DFT results

Within r²SCAN+rVV10, a loss peak (mostly the scissor of NH2 bonded to Si) in the infrared difference spectrum (after less before, reacting groups only, field normal to the surface, 20 cm-1 line width) of the step N-H* + SiH2I2 → N-SiH2I* + HI on β-Si3N4(0001) with 6.0 NH2 and 6.0 NH per nm² (1.5 nm² cell) (remark: such values missed their lab check in r2SCAN+rVV10; the product may have lower forms) is found to have a ν̃_harm of 1528 cm⁻¹. Within GGA-PBEsol, the band of the bend of OH bonded to Si (mixed with the motion of the slab's own bonds; Si-O stretch of OH bonded to Si; 8 modes per cell) on α-cristobalite SiO2(101) with 4.9 single silanols per nm² (1.6 nm² cell) (remark: such values missed their lab check in r2SCAN+rVV10) is found to have a harmonic vibrational frequency (intensity-weighted average) of 949 cm⁻¹. Within GGA-PBEsol, the band of the symmetric Si-H stretch of SiH3 bonded to Si (2 modes per cell) at the reacting site after the step Si2H6(g) → SiH3* + SiH3* (at an adatom and the nearest rest atom (bare Si and bare Si)) on clean Si(111)-2×2 with adatoms (A_cell = 1.5 nm²) (remark: the product may have lower forms) is found to have a harmonic vibrational frequency (intensity-weighted average) of 2127 cm⁻¹. Within RPBE at r²SCAN's lattice, a pair made of C on the O site and Si on the Hf site (C_O–Si_Hf) in monoclinic hafnia (charge +3, at a 3-fold site of O, C1 symmetry, local vibrational mode: the 2nd highest of 2, mainly a stretch of O-C) (remark: its lab check passed, but had no case like this) is found to have a ν_harm of 1057 cm⁻¹. gaseous PtF3⁺ (triplet, cation of: platinum trifluoride) was studied in ωB97X-D3(BJ) (remark: a ground state's spin is unsure), where its ω_1 (harmonic, 6 modes in ascending order) equals 177 cm⁻¹, its ω_2 (harmonic, 6 modes in ascending order) equals 190 cm⁻¹, its ω_3 (harmonic, 6 modes in ascending order) equals 215 cm⁻¹, its ω_4 (harmonic, 6 modes in ascending order) equals 704 cm⁻¹, its ω_5 (harmonic, 6 modes in ascending order) equals 781 cm⁻¹ and its ω_6 (harmonic, 6 modes in ascending order) equals 811 cm⁻¹. Within RPBE at r²SCAN's lattice, a pair made of F on the O site and a H interstitial (F_O–H_i) in alpha-aluminum oxide (R-3c, #167) (charge 0, C1 symmetry, local vibrational mode: the 2nd highest of 3) is found to have a harmonic wavenumber for a supercell of 80 lattice sites with single-k-point sampling of 1336 cm⁻¹.